DFT (PBEsol) run on ScZrTaO6 in P42nm finished: min. optical phonon freq. at Γ (imag. as negative) = 62.34 1/cm
DFT (PBEsol) run on monoclinic K2BaCd2Te4 in C2/m finished: min. optical phonon freq. at Γ (imag. as negative) = 28.57 1/cm
PET-MAD-S 1.6 (machine-learned potential) run on PdAu2In6 in Immm finished: min. optical phonon freq. at Γ (imag. as negative) = 36.62 1/cm
PET-OMat-S (machine-learned potential) run on Hf3Cu in P4/mmm finished: min. optical phonon freq. at Γ (imag. as negative) = 88.06 1/cm
DFT (PBEsol) run on In3SbS6 in P21/m finished: min. optical phonon freq. at Γ (imag. as negative) = 17.53 1/cm
PET-MAD-S 1.6 (machine-learned potential) run on tetragonal Ir3PtAl4 in P4/mmm finished: min. optical phonon freq. at Γ (imag. as negative) = 55.52 1/cm
PET-MAD-S 1.6 (machine-learned potential) run on monoclinic Zn5S2SeTe2 in Cm finished: min. optical phonon freq. at Γ (imag. as negative) = 54.95 1/cm
DFT (PBEsol) run on orthorhombic Fe5Co6Al in Immm finished: min. optical phonon freq. at Γ (imag. as negative) = 132.7 1/cm
PET-MAD-S 1.6 (machine-learned potential) run on Hf5NbRu6 in Immm finished: min. optical phonon freq. at Γ (imag. as negative) = 84.39 1/cm
DFT (PBEsol) run on orthorhombic Ta5Ru6Pt in Immm finished: min. optical phonon freq. at Γ (imag. as negative) = 75.89 1/cm
MACE-MPA-0 (machine-learned potential) run on Y2PbTe4 in C2/m finished: min. optical phonon freq. at Γ (imag. as negative) = 40.62 1/cm
PET-MAD-S 1.6 (machine-learned potential) run on monoclinic Sr3Au2In7 in C2/m finished: min. optical phonon freq. at Γ (imag. as negative) = 33.92 1/cm
DFT (PBEsol) run on trigonal Ta3W2Mo in P3m1 finished: min. optical phonon freq. at Γ (imag. as negative) = 136.7 1/cm
DFT (PBEsol) run on tetragonal Li2BaSiTe4 in I-42m finished: min. optical phonon freq. at Γ (imag. as negative) = 42.05 1/cm
EAM (force field) run on tetragonal Zr2AuAg in I4/mmm finished: min. optical phonon freq. at Γ (imag. as negative) = 93.88 1/cm
MACE-MPA-0 (machine-learned potential) run on monoclinic IrNi5 in C2/m finished: min. optical phonon freq. at Γ (imag. as negative) = 128.7 1/cm
PET-OMAD-S (machine-learned potential) run on orthorhombic Cu2HgSiS2Se2 in Fmm2 finished: min. optical phonon freq. at Γ (imag. as negative) = 35.21 1/cm
MACE-MPA-0+D3(BJ) (machine-learned potential) run on orthorhombic KLiCu2Cl4 in I222 finished: min. optical phonon freq. at Γ (imag. as negative) = 53.56 1/cm
DFT (PBEsol) run on Mg2YPd4Al in R-3m finished: min. optical phonon freq. at Γ (imag. as negative) = 78.29 1/cm
DFT (PBEsol) run on trigonal HfPdNiAl in P-3m1 finished: min. optical phonon freq. at Γ (imag. as negative) = 95.66 1/cm
DFT (PBEsol) run on CaRh2GaGe in I4mm finished: min. optical phonon freq. at Γ (imag. as negative) = 128.1 1/cm
PET-OMat-S (machine-learned potential) run on VB3 in C2/m finished: min. optical phonon freq. at Γ (imag. as negative) = 316.0 1/cm
PET-MAD-S 1.6 (machine-learned potential) run on RaAg2SiSe4 in I222 (remark: doubtful: it relaxed to a cell whose proportions differ from the given one's by over 8%) finished: min. optical phonon freq. at Γ (imag. as negative) = 35.18 1/cm
PET-MAD-S 1.6 (machine-learned potential) run on tetragonal Hf2Pt3Pd in P4mm finished: min. optical phonon freq. at Γ (imag. as negative) = 69.74 1/cm